Calculated properties

reaction Rh(acac)(cod)* → Rh(cyclo[CH2CH2CHCHCH2CHCHCH])(acac)* + H* on Rh(211) precovered with 7.9 O per nm², 1.78 nm² cell, acac: acetylacetonate, cod: 1,5-cyclooctadiene; rev-vdW-DF2 (remark: this method missed its lab check on clean surfaces' barriers; the barrier may be too high, as the path starts above the reactants' lowest state; the surface itself rearranges; the clean surface was searched harder than the layer; it binds differently on the clean surface); transition-state energy relative to that on the clean surface, both referenced to the gas phase 2.61 eV
OH-terminated α-cristobalite SiO2(101) bearing 4.9 single Si–OH groups per square nanometer, C atom (in C5HCuF6O2; bonded to H and 2 C) of the adsorbed product of the step O-H* + Cu(hfac)2 → O-Cu(hfac)* + Hhfac, adsorbed at an areal density of 0.61/nm²; r²SCAN ΔSCF on r²SCAN+rVV10 geometries (remark: not checked against measurements; the product may have lower forms); C 1s chemical shift referenced to the carbon atom bonded to 4 H in the free CH4 molecule 0.30 eV; initial-state part of BE(C 1s) − BE(1s of C bonded to 4 H in CH4 gas) 2.39 eV; final-state contribution to the C 1s core-level shift relative to C bonded to 4 H in gas-phase CH4 -2.09 eV
hydroxylated α-Al2O3(0001) slab bearing 15.3 bridging OH per square nanometer of surface, band of the umbrella of CH3 bonded to Al (the higher in wavenumber of 2 such; 4 modes per cell) at the reacting site after the step O-SiMe3* + Al2Me6 → O-Al2Me5* + SiMe4 (earlier: SiMe3(NMe2) binds at O-H and loses NMe2 as HNMe2), simulation cell of 1.4 nm²; GGA-PBEsol (remark: not checked against measurements; the product may have lower forms; rough, from few k-points); IR intensity per cell summed over both in-plane directions 84 km/mol
substrate-free ZrO2 film with a thickness of 12 cation layers, cut parallel to the (101) plane of the polar Pca21 crystal, bulk P ∥ c, clean slab, +/− faces set by P as cut; one-shot HSE06 on r²SCAN+rVV10 orbitals and geometries (remark: not checked against measurements; the film left that phase as it relaxed, and what it became depends on the search); surface excess energy per unit area relative to the parent crystal, averaged over both sides 1.555 J/m²
hexagonal gallium mononitride, fluorine-on-nitrogen substitution neighboring a germanium-on-gallium substitution, global-minimum configuration found for each charge state; HSE (remark: the pair may not be bound; not checked against measurements); trace of the relaxation volume tensor for q = +3, EF at the VBM 8.9 Å^3; ΔV_rel (q = +3, EF = EC) 27.2 Å^3; dΔE_f/dε for (001) in-plane biaxial strain (positive in tension), q = +3, εF = 0 at the VBM -252 meV/%; dE_f/dε for uniaxial stress ∥ [100] (ε > 0 in tension, q = +3, EF = E_VBM, min. over orientations) -88 meV/%; formation energy change per unit tensile strain under [100] uniaxial stress, highest value over orientations, q = +3, EF at the valence band maximum -82 meV/%
monoclinic hafnium(IV) oxide, indium-on-hafnium substitution neighboring an yttrium-on-hafnium substitution, charge -1, spin 1/2, about C1 symmetry, nucleus: O with 2 Hf at 2.10 to 2.13 Å and 1 In at 2.50 Å, with the most spin; r²SCAN on HSE06 geometries (remark: this charge is never the stable one); CQ(¹⁷O) -12.7 MHz; spin density integrated over the atom's Voronoi cell 0.714 electrons
diamond-cubic germanium in Fd-3m, phosphorus at a substitutional site neighboring a lattice vacancy, at the experimental lattice parameters, charge state -3, C_3v symmetry; GGA-PBEsol; ⟨d(P–Ge)⟩ (defect P, 3 neighbors, 64-site cell, 1 k-point) 2.395 Å
bare wurtzite ZnO(10-10), reaction ZrCl4 → ZrCl3* + Cl* (dissociative adsorption), simulation cell of area 1.34 nm²; r²SCAN+rVV10 (remark: charges from the smooth valence density); transition-state Bader charge of the reacting zinc atom 1.23 e; transition-state Bader charge of the reacting oxygen atom -1.25 e; transition-state Bader charge of the reacting zirconium atom 2.46 e; transition-state Bader charge of the reacting chlorine atom -0.63 e
gaseous SiCl(CH3)2(OC(CH3)(O)); ωB97X-D3(BJ); electric dipole moment 0.93 D
gaseous MoCl3(NCMe), name: (acetonitrile)trichloromolybdenum; binary-encounter-Bethe (BEB) theory on G0W0 levels//ωB97X-D3(BJ) (remark: not checked against measurements); Maxwellian EII rate coefficient at kT_e = 2 eV 8.6e-16 m³/s; Maxwellian EII rate coefficient at kT_e = 3 eV 6.3e-15 m³/s; Maxwellian EII rate coefficient at kT_e = 5 eV 3.7e-14 m³/s; Maxwellian EII rate coefficient at kT_e = 10 eV 1.8e-13 m³/s
AlH(N(CH3)3)* on Al-terminated Ni2Al3(10-11); RPBE//rev-vdW-DF2 (remark: the same calculation in rev-vdW-DF2 missed its lab check); E_f (vs. Al(s), CH4(g), NH3(g), H2(g)) 2.58 eV
gaseous RuH(SiCl3)(CO)3; ωB97X-D3(BJ); electric dipole moment 4.09 D